r2SCAN+rVV10//rev-vdW-DF2 run on splitting of chemisorbed CHOH into adsorbed HCO and a hydrogen adatom on Al-terminated NiAl(100) (remark: not checked against measurements) finished: reaction energy E_rxn, non-interacting separate adsorbates = -1.54 eV
r2SCAN+rVV10 run on Ge(111) with a full layer of H, one on each top Ge atom, etch step (*Ge)SiCl3 + Cl(g) → *Ge• + SiCl4(g) (Cl• breaking the last Si-Ge back bond, from the Si side), cell area 1.25 nm² (remark: not checked against measurements; without the halogen atom's spin-orbit coupling) finished: ΔE_rxn (separated reactants → separated products, most favourable site found) = -1.76 eV
rev-vdW-DF2 run on loss of one H atom from adsorbed CH₃CNH to the Pt(111) surface, leaving CH₂CNH* and H* (remark: not checked against measurements) finished: reaction energy E_rxn, non-interacting separate adsorbates = 0.54 eV
optB88-vdW//rev-vdW-DF2 run on the reaction MoI* → Mo* + I* on Si-terminated Mo5Si3(110) (remark: this method puts whole depositions too far uphill) finished: reaction energy E_rxn, non-interacting separate adsorbates = 0.58 eV
RPBE//rev-vdW-DF2 run on cyclo[CH(O)CHCHCHCH](ads) + O(ads) → cyclo[CCHCH(O)CHCH](ads) + OH(ads) on Ir(100) (remark: not checked against measurements) finished: reaction energy E_rxn, non-interacting separate adsorbates = 0.33 eV
optB88-vdW//rev-vdW-DF2 run on surface reaction AlH₂(CH₃)_ads → AlH₂_ads + CH₃_ads at the Al/Ru-terminated (110) surface of RuAl (remark: this method puts whole depositions too far uphill; a bond is so stretched that an adsorbate may be little more than its pieces) finished: reaction energy E_rxn, non-interacting separate adsorbates = 0.85 eV
optB88-vdW//rev-vdW-DF2 run on reaction AlH2(Cp)* → AlH(Cp)* + H* on Al-terminated Ni2Al3(10-11) (remark: this method puts whole depositions too far uphill; an adsorbate's ring lies on the surface, and has nearly left its metal) finished: reaction energy E_rxn, non-interacting separate adsorbates = -0.07 eV
RPBE//rev-vdW-DF2 run on cyclo[C(CH₂CH₃)(SiCl)CHCHCHCH]* → cyclo[C(CH₂CH₃)(Si)CHCHCHCH]* + Cl* on Co/Si-terminated CoSi₂(110) (remark: not checked against measurements) finished: reaction energy E_rxn, non-interacting separate adsorbates = -0.17 eV
RPBE//r2SCAN+rVV10 run on Si0.5Ge0.5(100)-(2×1), with one F on each dimer atom, etch step (*Si)SiF3 + *Ge-F → *Si + *Ge + SiF4(g) (SiF4 leaving, with a neighbour's F; once the site has reacted with 2 F2), at a site where one Si atom starts bonded to F at 1.56, F at 1.59, F at 1.60, Si at 2.34 Å, 1.22 nm² cell (remark: not checked against measurements; one random arrangement of the alloy; the atom is taken from another neighbour than the equation's) finished: reaction energy to the separated products, at the best site found = -1.13 eV
optB88-vdW//rev-vdW-DF2 run on reaction Mo((CH3)3CNH)((CH3)3CN)N* → Mo((CH3)3CN)N* + (CH3)3CNH* on Mo/N-terminated β-Mo2N(001) (remark: this method puts whole depositions too far uphill; the program warned about an electronic state) finished: reaction energy E_rxn, non-interacting separate adsorbates = 0.63 eV
rev-vdW-DF2 run on reaction Si2H6* → 2 SiH3* on Ni/Si-terminated NiSi(111) precovered with 0.6 iPr-dad per nm², 1.54 nm² cell, iPr-dad: 1,4-diisopropyl-1,4-diazabutadiene (remark: not checked against measurements; an adsorbed state may be short-lived) finished: reaction energy E_rxn, non-interacting separate adsorbates = -1.45 eV
r2SCAN+rVV10//rev-vdW-DF2 run on the reaction Mo(PF3)2* → Mo(PF3)* + PF3* on Mo/Si-terminated tetragonal MoSi2(110) (remark: this method puts whole depositions too far uphill; a ligand is bound by another atom than usual) finished: reaction energy E_rxn, non-interacting separate adsorbates = -0.28 eV
RPBE//rev-vdW-DF2 run on the reaction SiH3I* → SiH3* + I* on Si-terminated HfSi(210) (axes b < c < a) (remark: not checked against measurements) finished: reaction energy E_rxn, non-interacting separate adsorbates = -0.30 eV
optB88-vdW//rev-vdW-DF2 run on elementary step HCOOH* → HCOO* + H* on EtCp-covered Mo(110) (2.3 EtCp nm⁻²), A = 1.75 nm² (remark: not checked against measurements) finished: reaction energy E_rxn, non-interacting separate adsorbates = -1.22 eV
PBE0-D3(BJ) on r2SCAN+rVV10 geometries run on amorphous InGaZnO4, reaction Zn-O + H2S → Zn-SH + H-O of one molecule with one Zn-O bond, at one 2.01 Å bond picked as typical, with the attacked Zn bonded to 4 O, and the leaving O to 2 Zn and 2 In at angles of 107°, 118° and 127° to the bond (remark: the same calculation in r2SCAN+rVV10 missed its lab check on reaction energies; a learned potential made the glass; other bonds change too; the search is unsure in glasses with a metal; the molecule falls apart with no barrier) finished: ΔEr with respect to the isolated gas molecule and the empty glass host (exothermic if < 0) = 1.77 eV
rev-vdW-DF2 run on CF₃C(O)CHC(CF)O(ads) → CF₂C(O)CHC(CF)O(ads) + F(ads) on Al/Cu-terminated η2-CuAl(001) in the b < c < a axis setting (remark: not checked against measurements) finished: reaction energy E_rxn, non-interacting separate adsorbates = -1.53 eV